DFT results

r²SCAN+rVV10 run on BaSrMgSbP(100) surface (No. 36), outermost layer BaSrMgSbP, subsurface BaSrMgSbP finished: outward relaxation of surface Ba atoms relative to the slab center = 0.01 Å, outward relaxation of surface Sr atoms relative to the slab center = -0.07 Å, outward relaxation of surface Mg atoms relative to the slab center = -0.15 Å, outward relaxation of surface Sb atoms relative to the slab center = 0.03 Å, outward relaxation of surface P atoms relative to the slab center = -0.08 Å
r²SCAN+rVV10 run on CrSiTe₃(0001) surface (No. 148), outermost layer 3 Te, subsurface Si finished: outward relaxation of surface Te atoms relative to the slab center = 0.02 Å
DFT (r2SCAN) run on SrRuO₃(001) surface (No. 11), outermost layer O, subsurface Sr finished: outward relaxation of surface O atoms relative to the slab center = -0.11 Å
DFT (r2SCAN) run on Y₅Si₃C(101̄0) surface (No. 193), outermost layer Si, subsurface Y finished: outward relaxation of surface Si atoms relative to the slab center = -0.17 Å
DFT (r2SCAN) run on Nb2P4O15 (P21), (001) surface, ending in O over 2 O finished: outward relaxation of surface O atoms relative to the slab center = 0.20 Å
DFT (r2SCAN) run on Y5Ru2O12 (C2/m), (11-2) surface, ending in O over RuO4 finished: outward relaxation of surface O atoms relative to the slab center = -0.02 Å
DFT (r2SCAN) run on Sc₆GeS₅(101̄) surface (No. 12), outermost layer Sc₆GeS₅, subsurface Sc₆GeS₅ finished: outward relaxation of surface S atoms relative to the slab center = 0.08 Å, outward relaxation of surface Ge atoms relative to the slab center = 0.28 Å
DFT (r2SCAN) run on Pt2CuZn (I4/mmm), (112) surface, ending in Pt2CuZn over Pt2CuZn finished: outward relaxation of surface Pt atoms relative to the slab center = -0.06 Å, outward relaxation of surface Zn atoms relative to the slab center = 0.03 Å, outward relaxation of surface Cu atoms relative to the slab center = 0.01 Å
r²SCAN+U run on ZnFe₂(AsO₄)₂(OH)₂(010) surface (No. 14), outermost layer OH (out of FeAsO₃H), subsurface O, FeAsO₂ (out of FeAsO₃H), O, Zn, O and FeAsO₃H finished: outward relaxation of surface H atoms relative to the slab center = 0.39 Å, outward relaxation of surface O atoms relative to the slab center = 0.06 Å
DFT (r2SCAN) run on Sr₂CaPd₄Sb₃(112) surface (No. 115), outermost layer Sb, subsurface Pd finished: outward relaxation of surface Sb atoms relative to the slab center = 0.13 Å
DFT (r2SCAN) run on CaFeO3 (Pnma), (100) surface, ending in 2 O over Ca finished: outward relaxation of surface O atoms relative to the slab center = -0.16 Å
DFT (r2SCAN) run on Cu₂MgGeSe₄(001) surface (No. 121), outermost layer half a layer of Cu, subsurface 2 Se finished: outward relaxation of surface Cu atoms relative to the slab center = -1.13 Å